Calculated properties

crystal & system & functional & remark & log10 of the uptake rate on Cu(111) over that on La2O3 (150 °C) & log10 of the uptake rate on Cu(111) over that on La2O3 (250 °C) & log10 of the uptake rate on Cu(111) over that on La2O3 (350 °C) \\
\hline
bare Cu(111) versus hydroxylated hexagonal La2O3(0001), with 10.0 OH per nm² & initial uptake of (cyclopentadienyl)tris(dimethylamido)hafnium with no inhibitor, gas-phase precursor at a pressure of 10 Pa & transition-state theory on r²SCAN+rVV10 (no better than guessing on published processes) & this method missed its lab check on sticking probabilities; first steps on ideal surfaces, not a film's selectivity; the slab has a lower form; this approach missed its lab check on selectivity; uptake on Cu(111) may be too high & 0.0 & -0.1 & 0.0 \\